Simulation summary

cubic equiatomic iron-cobalt [Pm-3m, cubic], under uniaxial tension along [100], all other stress components relaxed
functional: PBEsol
smallest Christoffel matrix eigenvalue ρv² over all directions at 10% tensile strain: 27.6 GPa

cubic ruthenium [Fm-3m, cubic], relaxed [111] tensile loading at a fixed hydrostatic pressure of −2 GPa, stress and strain measured from equilibrium at that pressure
functional: r2SCAN
remark: past the first instability in r2SCAN
smallest Christoffel matrix eigenvalue ρv² over all directions at 5% tensile strain: 94.8 GPa
smallest Christoffel matrix eigenvalue ρv² over all directions at 10% tensile strain: 59.5 GPa
smallest Christoffel matrix eigenvalue ρv² over all directions at 15% tensile strain: 45.2 GPa

SiO2 [P41212], α-cristobalite structure, in tension along [001], other stresses relaxed
functional: r2SCAN
remark: past the first instability in r2SCAN
smallest Christoffel matrix eigenvalue ρv² over all directions at 10% tensile strain: 22.5 GPa
smallest Christoffel matrix eigenvalue ρv² over all directions at 12.5% tensile strain: 12.4 GPa
smallest Christoffel matrix eigenvalue ρv² over all directions at 15% tensile strain: 23.9 GPa
smallest Christoffel matrix eigenvalue ρv² over all directions at 17.5% tensile strain: 21.9 GPa
smallest Christoffel matrix eigenvalue ρv² over all directions at 30% tensile strain: 13.6 GPa
smallest Christoffel matrix eigenvalue ρv² over all directions at 50% tensile strain: 5.9 GPa

TaAl3 [I4/mmm], D022 structure, under a constant hydrostatic tension of 2 GPa, in shear on (001) along [010], other stresses relaxed, stress and strain counted from the hydrostatic state
functional: r2SCAN
lowest Christoffel eigenvalue ρv² over all propagation directions at 14% shear strain: 43.9 GPa

WC [P-6m2], WC-type structure, in uniaxial strain normal to (11-20), lateral lattice held
functional: r2SCAN
smallest Christoffel matrix eigenvalue ρv² over all directions at 21% tensile strain: 61.6 GPa

tetragonal titanium aluminide [P4/mmm, tetragonal], L10 phase, relaxed tension in the [101] direction
functional: r2SCAN
remark: run without spin, though a magnetic state lies lower at the highest stress
smallest Christoffel matrix eigenvalue ρv² over all directions at 12.5% tensile strain: 11.7 GPa

cubic barium fluoride [Fm-3m, cubic], CaF2-type, under uniaxial tensile stress along [111]
functional: r2SCAN
smallest Christoffel matrix eigenvalue ρv² over all directions at 12.5% tensile strain: 10.6 GPa

Al3Sc [Pm-3m], L12 structure, in tension along [211], other stresses relaxed
functional: r2SCAN
smallest Christoffel matrix eigenvalue ρv² over all directions at 12.5% tensile strain: 21.5 GPa
smallest Christoffel matrix eigenvalue ρv² over all directions at 15% tensile strain: 20.5 GPa

cubic yttrium oxide [Ia-3, cubic], bixbyite structure, uniaxial tension along [110], other stresses relaxed
functional: r2SCAN
smallest Christoffel matrix eigenvalue ρv² over all directions at 15% tensile strain: 21.0 GPa